Computed values

DFT (r2SCAN) gives Ir3Te2Se4 [C2/m, monoclinic] a zz component of the Te electric-field-gradient tensor in its principal axis system of 32.4 ×10²¹ V/m² and an asymmetry parameter of the electric field gradient at Te of 0.16.

DFT (r2SCAN) predicts that Ca2Y2Pt3 [R-3m, rhombohedral] has a zz component of the Ca electric-field-gradient tensor in its principal axis system of -1.90 ×10²¹ V/m², an asymmetry parameter of the electric field gradient at Ca of 0.00, a magnitude of the Ca quadrupole coupling constant of 1.87 MHz, a highest nuclear quadrupole resonance frequency of calcium of 0.401 MHz, a zz component of the Y electric-field-gradient tensor in its principal axis system of 5.65 ×10²¹ V/m² and an asymmetry parameter of the electric field gradient at Y of 0.00.

DFT (r2SCAN) predicts that NbMo2 [Fmmm, orthorhombic] has a zz component of the Nb electric-field-gradient tensor in its principal axis system of 3.33 ×10²¹ V/m², an asymmetry parameter of the electric field gradient at Nb of 0.20, a magnitude of the Nb quadrupole coupling constant of 25.8 MHz, a highest nuclear quadrupole resonance frequency of niobium of 4.28 MHz, a zz component of the Mo electric-field-gradient tensor in its principal axis system of -1.21 ×10²¹ V/m² and an asymmetry parameter of the electric field gradient at Mo of 0.32.

r²SCAN+rVV10 predicts that C3H12B5NO10 [P-1] has a zz component of the N electric-field-gradient tensor in its principal axis system of 2.22 ×10²¹ V/m², an asymmetry parameter of the electric field gradient at N of 0.54, a magnitude of the N quadrupole coupling constant of 1.10 MHz and a highest nuclear quadrupole resonance frequency of nitrogen of 0.972 MHz.

DFT (r2SCAN) predicts that LaZn2GaGe [P4/nmm, tetragonal] has a zz component of the La electric-field-gradient tensor in its principal axis system of 5.50 ×10²¹ V/m², an asymmetry parameter of the electric field gradient at La of 0.00, a magnitude of the La quadrupole coupling constant of 27.4 MHz, a highest nuclear quadrupole resonance frequency of lanthanum of 5.87 MHz, a zz component of the Ga electric-field-gradient tensor in its principal axis system of -8.19 ×10²¹ V/m² and an asymmetry parameter of the electric field gradient at Ga of 0.00.

r²SCAN+U gives Sc2AlCrO6 [R3] a zz component of the Al electric-field-gradient tensor in its principal axis system of 0.24 ×10²¹ V/m², an asymmetry parameter of the electric field gradient at Al of 0.00, a magnitude of the Al quadrupole coupling constant of 0.851 MHz, a highest nuclear quadrupole resonance frequency of aluminum of 0.255 MHz, a zz component of the Cr electric-field-gradient tensor in its principal axis system of 0.039 ×10²¹ V/m² and an asymmetry parameter of the electric field gradient at Cr of 0.00.

DFT (r2SCAN) gives ScCuZn [P-62m] a zz component of the Sc electric-field-gradient tensor in its principal axis system of -0.97 ×10²¹ V/m², an asymmetry parameter of the electric field gradient at Sc of 0.66, a magnitude of the Sc quadrupole coupling constant of 5.18 MHz, a highest nuclear quadrupole resonance frequency of scandium of 1.06 MHz, a zz component of the Zn electric-field-gradient tensor in its principal axis system of 1.04 ×10²¹ V/m² and an asymmetry parameter of the electric field gradient at Zn of 0.60.

DFT (r2SCAN) predicts that SrSnSiS4 [P2_1/m, monoclinic] has a zz component of the Sr electric-field-gradient tensor in its principal axis system of -3.92 ×10²¹ V/m², an asymmetry parameter of the electric field gradient at Sr of 0.40, a magnitude of the Sr quadrupole coupling constant of 28.9 MHz, a highest nuclear quadrupole resonance frequency of strontium of 4.75 MHz, a zz component of the Sn electric-field-gradient tensor in its principal axis system of -2.61 ×10²¹ V/m² and an asymmetry parameter of the electric field gradient at Sn of 0.66.

DFT (r2SCAN) predicts that MgRh3In2 [P-3m1] has a zz component of the Mg electric-field-gradient tensor in its principal axis system of -0.02 ×10²¹ V/m², a zz component of the In electric-field-gradient tensor in its principal axis system of 0.10 ×10²¹ V/m², an asymmetry parameter of the electric field gradient at In of 0.00, a magnitude of the In quadrupole coupling constant of 1.77 MHz and a highest nuclear quadrupole resonance frequency of indium of 0.296 MHz.

r²SCAN+rVV10 predicts that Cs2PtICl3 [Amm2, orthorhombic] has a zz component of the Cs electric-field-gradient tensor in its principal axis system of -5.36 ×10²¹ V/m², an asymmetry parameter of the electric field gradient at Cs of 0.97, a magnitude of the Cs quadrupole coupling constant of 0.445 MHz, a highest nuclear quadrupole resonance frequency of cesium of 0.086 MHz, a zz component of the I electric-field-gradient tensor in its principal axis system of 64.3 ×10²¹ V/m² and an asymmetry parameter of the electric field gradient at I of 0.15.

DFT (r2SCAN) gives TaVMoRu [P4mm, tetragonal] a zz component of the Ru electric-field-gradient tensor in its principal axis system of -5.00 ×10²¹ V/m², an asymmetry parameter of the electric field gradient at Ru of 0.00, a magnitude of the Ru quadrupole coupling constant of 55.6 MHz and a highest nuclear quadrupole resonance frequency of ruthenium of 16.7 MHz.

r²SCAN+rVV10 gives PbUTaS6 [P-31c, trigonal] a zz component of the Pb electric-field-gradient tensor in its principal axis system of -2.55 ×10²¹ V/m², an asymmetry parameter of the electric field gradient at Pb of 0.01, a zz component of the Ta electric-field-gradient tensor in its principal axis system of -6.06 ×10²¹ V/m², an asymmetry parameter of the electric field gradient at Ta of 0.00, a magnitude of the Ta quadrupole coupling constant of 465 MHz and a highest nuclear quadrupole resonance frequency of tantalum of 99.6 MHz.